At the PBE0-D3(BJ)/SMD//B3LYP-D4 with no outer waters level, the aqueous conversion of [RuF4(OH)(H2O)]²⁻ (octahedral, doublet) to [RuF4(OH)]²⁻ (square pyramidal, quartet) (reaction balanced with liquid water) (remark: not checked against measurements) shows a ΔG⦵ at 25 °C of 30.8 kJ/mol.
According to PBE0-D3(BJ)/SMD//B3LYP-D4 with no outer waters, the aqueous conversion of [TaO(C2H4NO2)(OH)3]⁻ (distorted octahedral, singlet, ligand bound by 1 amine N and 1 carboxyl O) to [Ta(C2H4NO2)(OH)5]⁻ (pentagonal bipyramidal, singlet, ligand bound by 1 amine N and 1 carboxyl O) (balanced by liquid water; ligand, in any protonation state: glycinate) (remark: not checked against measurements) has a ΔG⦵ at 25 °C of 24.8 kJ/mol.
According to LC-ωPBE-D3(BJ)/SMD//B3LYP-D4 with no outer waters, the aqueous conversion of [RuO2(H2O)4]²⁺ (octahedral, triplet) to [RuO2(H2O)4]²⁺ (octahedral, singlet) (remark: not checked against measurements) has a ΔG⦵ at 25 °C of 35.5 kJ/mol.
At the PBE0-D3(BJ)/SMD//B3LYP-D4 with no outer waters level, the aqueous conversion of C4H7NO4 (singlet, closed by a hydrogen bond from an acidic OH to another of its oxygens, protonated at amine N and carboxyl O) to C4H7NO4 (singlet, protonated at amine N and carboxyl O) (ligand, in any protonation state: L-aspartate) (remark: not checked against measurements) shows a ΔG⦵ at 25 °C of 12.2 kJ/mol.
At the PBE0-D3(BJ)/SMD//B3LYP-D4 with no outer waters level, the aqueous conversion of [Mn(C3H4N2)(OH)(H2O)4]⁺ (octahedral, sextet, ligand bound by 1 ring N, protonated at ring N) to [Mn(C3H3N2)(H2O)5]⁺ (octahedral, sextet, ligand bound by 1 ring N) (balanced by liquid water; ligand, in any protonation state: pyrazole) (remark: not checked against measurements) shows a ΔG⦵ at 25 °C of 1.0 kJ/mol.
According to LC-ωPBE-D3(BJ)/SMD//B3LYP-D4 with no outer waters, the aqueous conversion of [Ce(OH)4(H2O)2] (distorted octahedral, singlet) to [Ce(OH)4(H2O)3] (pentagonal bipyramidal, singlet) (reaction balanced with liquid water) (remark: not checked against measurements) has a ΔG⦵ at 25 °C of 25.6 kJ/mol.
According to r2SCAN-D4/SMD//B3LYP-D4 with no outer waters, the aqueous conversion of [Y(H2PO4)(H2O)7]²⁺ (square antiprismatic, singlet, ligand bound by 1 phosphoryl O, protonated at phosphoryl O ×2) to [Y(H2PO4)(H2O)8]²⁺ (tricapped trigonal prismatic, singlet, ligand bound by 1 phosphoryl O, protonated at phosphoryl O ×2) (balanced by liquid water; ligand, in any protonation state: phosphate) (remark: not checked against measurements) has a ΔG⦵ at 25 °C of 10.2 kJ/mol.
At the PBE0-D3(BJ)/SMD//B3LYP-D4 with no outer waters level, the aqueous conversion of [Sr(C3H2O4)(H2O)6] (square antiprismatic, singlet, ligand bound by 2 carboxyl O) to [Sr(C3H2O4)(H2O)7] (square antiprismatic, singlet, ligand bound by 1 carboxyl O) (balanced by liquid water; ligand, in any protonation state: malonate) (remark: not checked against measurements) shows a ΔG⦵ at 25 °C of -2.2 kJ/mol.
At the r2SCAN-D4/SMD//B3LYP-D4 with no outer waters level, the aqueous conversion of [Sb(H2PO4)(OH)2(H2O)2] (roughly square pyramidal, singlet, ligand bound by 1 phosphoryl O, protonated at phosphoryl O ×2) to [Sb(H2PO4)(OH)2] (trigonal pyramidal, singlet, ligand bound by 1 phosphoryl O, protonated at phosphoryl O ×2) (balanced by liquid water; ligand, in any protonation state: phosphate) (remark: not checked against measurements) shows a ΔG⦵ at 25 °C of -1.2 kJ/mol.
At the LC-ωPBE-D3(BJ)/SMD//B3LYP-D4 with no outer waters level, the aqueous conversion of [Ni(OH)3(H2O)3] (octahedral, doublet) to [Ni(OH)3(H2O)2] (square pyramidal, doublet) (reaction balanced with liquid water) (remark: not checked against measurements) shows a ΔG⦵ at 25 °C of -3.9 kJ/mol.
According to LC-ωPBE-D3(BJ)/SMD//B3LYP-D4 with no outer waters, the aqueous conversion of [BiF(H2O)7]²⁺ (dodecahedral, singlet) to [BiF(H2O)5]²⁺ (pentagonal pyramidal, singlet) (reaction balanced with liquid water) (remark: not checked against measurements) has a ΔG⦵ at 25 °C of 2.4 kJ/mol.
According to PBE0-D3(BJ)/SMD//B3LYP-D4 with no outer waters, the aqueous conversion of [Hf(C4H4O6)(H2O)6]²⁺ (square antiprismatic, singlet, ligand bound by 1 alcohol O and 1 carboxyl O, protonated at alcohol O and carboxyl O) to [Hf(C4H4O6)(H2O)5]²⁺ (dodecahedral, singlet, ligand bound by 1 alcohol OH and 2 carboxyl O, protonated at alcohol O and coordinated alcohol O) (balanced by liquid water; ligand, in any protonation state: L-tartrate) (remark: not checked against measurements) has a ΔG⦵ at 25 °C of 2.0 kJ/mol.
According to ωB97M-V/SMD//B3LYP-D4 with no outer waters, the aqueous conversion of [CoCl(OH)(H2O)3] (trigonal bipyramidal, quartet) to [CoCl(OH)(H2O)2] (tetrahedral, quartet) (reaction balanced with liquid water) (remark: not checked against measurements) has a ΔG⦵ at 25 °C of -1.4 kJ/mol.
At the PBE0-D3(BJ)/SMD//B3LYP-D4 with no outer waters level, the aqueous conversion of [Ga(NH3)(OH)(H2O)4]²⁺ (octahedral, singlet) to [Ga(NH3)(OH)(H2O)3]²⁺ (trigonal bipyramidal, singlet) (reaction balanced with liquid water) (remark: not checked against measurements) shows a ΔG⦵ at 25 °C of 9.4 kJ/mol.
At the r2SCAN-D4/SMD//B3LYP-D4 with no outer waters level, the aqueous conversion of [Ce(SO4)2(H2O)6]⁻ (tricapped trigonal prismatic, doublet, ligand bound by 3 sulfuryl O) to [Ce(SO4)2(H2O)5]⁻ (capped square antiprismatic, doublet, ligand bound by 4 sulfuryl O) (balanced by liquid water; ligand, in any protonation state: sulfate) (remark: not checked against measurements; Ce's f orbital was held fixed, which can move it by several kJ/mol) shows a ΔG⦵ at 25 °C of -2.2 kJ/mol.
At the LC-ωPBE-D3(BJ)/SMD//B3LYP-D4 with no outer waters level, the aqueous conversion of [Cd(C2H7NO)(H2O)4]²⁺ (octahedral, singlet, ligand bound by 1 alcohol OH and 1 amine N, protonated at coordinated alcohol O) to [Cd(C2H7NO)(H2O)3]²⁺ (trigonal bipyramidal, singlet, ligand bound by 1 alcohol OH and 1 amine N, protonated at coordinated alcohol O) (balanced by liquid water; ligand, in any protonation state: ethanolamine) (remark: not checked against measurements) shows a ΔG⦵ at 25 °C of 6.8 kJ/mol.